First-principles data

magnesium zinc platinum oxide MgZnPtO4 [Imma] / DFT (r2SCAN) / modulus of rigidity 65.4 GPa / tensile modulus 173 GPa / Poisson ratio 0.32 / ρ 7.53 g/cm³ / bulk modulus 160 GPa / universal anisotropy index A^U 0.39
FeNi4Zn5 [P4/mmm] / DFT (r2SCAN) / modulus of rigidity 67.7 GPa / tensile modulus 178 GPa / Poisson ratio 0.31 / ρ 8.70 g/cm³ / bulk modulus 160 GPa / universal anisotropy index A^U 2.2
titanium aluminum silicide Ti4AlSi7 [I-4m2] / DFT (r2SCAN) / modulus of rigidity 116 GPa / tensile modulus 270 GPa / Poisson ratio 0.17 / ρ 4.00 g/cm³ / bulk modulus 133 GPa / universal anisotropy index A^U 0.30
Mg4Rh2PdAg [R-3m] / DFT (r2SCAN) / modulus of rigidity 51.5 GPa / tensile modulus 133 GPa / Poisson ratio 0.29 / ρ 6.92 g/cm³ / bulk modulus 108 GPa / universal anisotropy index A^U 0.71